First-principles data

When a pair made of a Ga substitutional on Hf and a vacant O site in HfZrO4 (HZO) (Pc) (polar o-phase, (001) planes stacked Hf/Zr/Hf/Zr, q = -3, O site with 2 × d(Hf–O) of 2.04–2.14 Å and 1 × d(Zr–O) of 2.17 Å) is calculated with r²SCAN (remark: such values missed their lab check, which had only other elements), the Zr 3d XPS binding energy shift from the pristine host (initial-state approximation, one atom 3.0 Å away from the defect center) is -0.57 eV, the Zr 3d XPS binding energy shift from the pristine host (initial-state approximation, one atom 3.2 Å away from the defect center) is -1.12 eV and the Zr 3d XPS binding energy shift from the pristine host (initial-state approximation, one atom 3.9 Å away from the defect center) is -0.63 eV.

We ran r²SCAN on a pair made of a C substitutional on O and a Ti substitutional on Zr in m-zirconia (net charge -2, at the O lattice position having 4 Zr atoms 2.15 to 2.27 Å away) (remark: such values missed their lab check, which had only other elements) and found that its Zr 3d ΔBE (initial state, defective minus perfect crystal, 2-atom average at 2.6 Å from the defect center) is -0.86 eV, its Zr 3d XPS binding energy shift from the pristine host (initial-state approximation, one atom 2.9 Å away from the defect center) is -0.88 eV and its Zr 3d XPS binding energy shift from the pristine host (initial-state approximation, one atom 3.4 Å away from the defect center) is -0.36 eV.